Within r2SCAN meta-GGA, monoclinic Ba3HfN6Ti2 (C2/m, no. 12) is found to have a bulk modulus of 110 GPa.
Within G0W0 from r2SCAN, Ca3MgCdO5 (Cm) (start: r²SCAN) is found to have a lowest direct Eg^QP (G0W0 from r2SCAN) of 5.16 eV and a difference between the direct and fundamental band gaps (G0W0 from r2SCAN) of 0.52 eV.
Within r2SCAN+rVV10, MgGa2Te2Se2 (P-3m1) is found to have a total magnetic moment per atom of 0.0 μ_B/atom.
Within r2SCAN+rVV10, a (100) slab of monoclinic S2Sc5Se6 (P21, no. 4) is found to have a work function φ of 5.7 eV.
Within PET-MAD, by classical dynamics, ScRh3Ge2 (Imma) (temperature: 1600) is found to have a mean αL (300–1600 K) from uMLIP molecular dynamics of 13.1 ×10⁻⁶ K⁻¹.
A (102) slab of monoclinic O5Te2 (P21, no. 4) was studied in r2SCAN meta-GGA, where its surface energy σ equals 0.8 J/m2.
Within r2SCAN meta-GGA, a (11-23) slab of hexagonal Ca2N6Ta3 (P63/mcm, no. 193) is found to have an ionisation energy of 3.9 eV.
monoclinic Co4CsCu3Mn2O12 (C2/m, no. 12) was studied in r2SCAN+U, where its G-modulus equals 40 GPa and its Young's modulus of elasticity equals 104 GPa.
half-Heusler PtSnZr was studied in r2SCAN meta-GGA, where its mean atomic volume equals 22 A^3/atom.
orthorhombic Ge3Mg3O12V2 (I212121, no. 24) was studied in r2SCAN+U, where its G-modulus equals 84 GPa and its Young's modulus of elasticity equals 218 GPa.
hexagonal AlAuO5Y2 (P-6m2, no. 187) was studied in r2SCAN, averaged at 300 K, over all directions, where its direction-averaged hole mass equals 1.19 m_e.
Within r2SCAN+rVV10, the (112) surface of Fe2Ti2TeSe (P-4m2) (no spin) is found to have an ionisation energy of 3.7 eV.
Within an independent-particle absorption spectrum (r2SCAN, shifted to HSE06's gap), ilmenite CdO3Sn (R-3, no. 148) (gap: HSE06, wavelength: 589, thickness: 500) is found to have a calculated absorption onset offset E_onset − Eg of 0.47 eV, a RI at 589 nm of 2.04 and a 589 nm birefringence of 0.024.
Within DFT-LDA, the (113) surface of La2Pt6Si (P4mm) is found to have a surface energy σ of 1.5 J/m2.
A (010) slab of monoclinic CdNiO6Si2 (C2/c, no. 15) was studied in r2SCAN+U, where its ionisation energy equals 7.0 eV.
Within r2SCAN+U, a (011) slab of triclinic BeCa7Mn8O48Te8 (P1, no. 1) is found to have a surface energy σ of 1.0 J/m2.